First-principles data

According to r2SCAN+rVV10, a surface N atom (bonded to H and Si, and to Si of the adsorbate; 0.2 Å below the adsorbate-free surface's top heavy atom) beside reacted SiF4 (split into F3Si (on N) and F (on Si)) on NH2/NH-terminated a-Si3N4 (4.3 NH2 nm⁻², 4.3 NH nm⁻²) (coverage 0.86 per nm²) (remark: one small patch, and a learned potential made the glass; the surface is metastable, as it has a lower form; other products may be lower) has a N–H bond length of 1.01 Å, a N–Si bond length of 1.73 Å and a substrate–adsorbate bond distance d(N–Si) of 1.67 Å.
According to r2SCAN+rVV10, an N atom (in C11H25HfN3; bonded to H, 2 C and Hf; donating an H bond to O; N-C 1.47 to 1.48 Å, N-Hf 2.39 Å) of reacted HfCp(NMe2)3 (turned into C11H25HfN3 (with H2 from the slab, on O)) on (0001)-oriented crystalline SiO2 (α-quartz) with 9.7 geminal surface hydroxyls per nm² (coverage 0.70 per nm²) (remark: other products may be lower) has a N–H bond length of 1.02 Å, a H···A contact length of the donated hydrogen bond (A = O) of 2.01 Å and a height relative to the topmost heavy atom of the surface before adsorption of 2.3 Å.